Calculated properties

Task: estimate the r2SCAN with a full core hole result for an O atom (neighbours Ga at 1.85 Å (which has 4 O), Zn at 1.92 Å (5 O), In at 2.17 Å (6 O)) in amorphous indium gallium zinc oxide with an atomic ratio of In:Ga:Zn = 4:1:1 (sample 6, generated by quenching, no defect introduced, smeared by 1 eV, energy axis anchored to the peak position measured for ZnO) (remark: such values missed their lab check; a learned potential made the glass).
Answer: onset of the O K-edge absorption (where the cross-section reaches 0.25 Mb) 532.30 eV, centroid of the O K-edge absorption (over 528 to 548 eV) 538.51 eV, peak energy of the O K-edge absorption (1st of 3 peaks) 534.6 eV, peak energy of the O K-edge absorption (2nd of 3 peaks) 537.6 eV and peak energy of the O K-edge absorption (3rd of 3 peaks) 545.0 eV

Q: What does TASK give for an In vacancy near the interface of HfO2 on In-terminated InAs(001) (1.0 Å into the InAs from interface 2, the lower cation-terminated (001) face of InAs against HfO2, at a site bonded to 2 As + 2 O) (remark: one site in one model; the defect moves or rebonds away from this site; the same calculation in HSE06 missed its lab check)?
A: The transition level above valence band of InAs (+3/+1) is 0.06 eV.

Task: estimate the r2SCAN+rVV10 result for an antiparallel bilayer of Bi2SeTe2 sliding from AbCaB CbAcB to AbCaB AcBaC stacking (stacking written from the bottom layer up, anion sites capitalized).
Answer: lattice constant (fixed at the lone layer's) 4.285 Å

Q: What does r2SCAN meta-GGA give for an O atom (bonded to 2 In and 2 Zn; 2.50 Å from the defect) at an O vacancy with one H 4.4 Å away (charge -1; as H on metal; the missing O was bonded to 2 In and 2 Zn; the metals nearest to the vacant site are In at 1.8 Å, In at 2.0 Å, Zn at 2.2 Å, Zn at 3.2 Å and In at 3.5 Å) in non-crystalline In-Zn oxide of metal composition In:Zn = 2:1 (remark: not checked against measurements; a learned potential made the glass; the structure isn't a minimum in HSE06; it may ionize in a larger cell; metals trap two of the electrons, and in HSE06 such forms are almost never as stable as charge +1; without the cell's charged background, about 0.2 eV higher per unit of positive charge; with the core hole its sign may differ)?
A: The initial-state O 1s binding-energy shift (relative to its element's mean in the defect-free film) is -0.28 eV and the initial-state O 1s binding-energy shift (relative to the same atom without the defect) is -0.23 eV.

Task: estimate the HSE06 hybrid DFT result for a complex of a Cd dopant on a Ga site and a Cd dopant on a Ga site in wurtzite GaN in P6₃mc (charge -1, spin 1/2, about Cs symmetry, nucleus: Cd with 4 N at 2.15 to 2.19 Å, part of the defect, 2.19 Å from the atom with the most spin, the higher in isotropic coupling's size of 2 such) (remark: the isotropic part lacks core polarization).
Answer: isotropic ¹¹¹Cd hyperfine coupling a 258 MHz and axial ¹¹¹Cd hyperfine coupling b (A∥ = a + 2b) -29.7 MHz

Q: What does B2GP-PLYP-D3(BJ)//ωB97X-D3(BJ) give for the gas-phase dissociation Mo(vtms)(CO)5 → Mo(vtms)(CO)4 + CO (vtms: vinyltrimethylsilane) (remark: not checked against measurements; a structure keeps a stray imaginary mode)?
A: The bond dissociation energy at 0 K is 1.26 eV.

Task: estimate the PBE0-D3(BJ)/SMD//B3LYP-D4 result for the aqueous oxidation of the Si-H bond of Si(SiH3)(OH)2-H (a cluster model of silicon) by H2O2 with NH3 (3 further explicit waters, etchant at 1 mol/L, its parts already together, multistep oxidation) (remark: this method missed its lab check; the change with temperature is unreliable).
Answer: log10 of the Eyring rate per bond in s⁻¹ (80 °C, 1 mol/L of preassociated etchant) 2.8

Task: estimate the r2SCAN+rVV10 result for the etch step (*O)SiF3 + HF(g) → *OH + SiF4(g) (HF breaking the last Si-O back bond, with a neighbouring group of the surface as the proton's relay; once the site has reacted with 2 HF) on amorphous SiO2 with 1.4 free OH per nm² (at the Si that starts bonded to F at 1.56, F at 1.57, F at 1.58 and O at 1.59 Å, whose 1.59 Å bond breaks, 1.45 nm² cell) (remark: one patch of a glass that a learned potential made; one site of one small amorphous model; the saddle covers only a later part of the step; the surface is metastable, as it has a lower form).
Answer: lower bound on the transition state's imaginary frequency 1248 cm-1

Task: estimate the optB88-vdW//rev-vdW-DF2 result for adsorbed HI on Mo(110) with preadsorbed CO at 12.5 per nm² (slab cell with a surface area of 1.12 nm²) (remark: the same calculation in rev-vdW-DF2 missed its lab check on clean surfaces).
Answer: adsorption energy (negative if bound) -0.21 eV

Q: What does r2SCAN with HSE06 band edges give for a Na dopant on a Si site in hafnon (HfSiO₄) (remark: an unsure finite-size correction; such peaks were too low in GaN)?
A: The emission peak if radiative (electron capture at charge -2) is 2.96 eV.

Task: estimate the DD-PBE0 on HSE06 geometries result for a complex of an Y dopant on a Zr site and H in an interstitial position in ordered Hf₀.₅Zr₀.₅O₂ in Pc (polar orthorhombic phase, Hf and Zr in alternate (001) planes, charge +1, spin 1/2, about C1 symmetry, nucleus: Zr with 7 O at 2.07 to 2.20 Å and 1 H at 2.43 Å, 3.2 Å from the atom with the most spin) (remark: a lower, rearranged state exists).
Answer: quadrupole coupling eQVzz/h of ⁹¹Zr 11.4 MHz and net spin on the atom (in its Voronoi cell) -0.005 electrons

Task: estimate the HISS result for O vacancy with added H near the amorphous Al₂O₃/amorphous SiO₂ interface (z = 2.1 Å into amorphous Al₂O₃, with z = 0 at interface 1) (remark: one site in one model; a metastable level in HSE06; the passivant doesn't stay bonded at the defect; its depth differs with its charge; the same calculation in HSE06 missed its lab check).
Answer: transition level above valence band of amorphous Al2O3 (+2/+1) 1.52 eV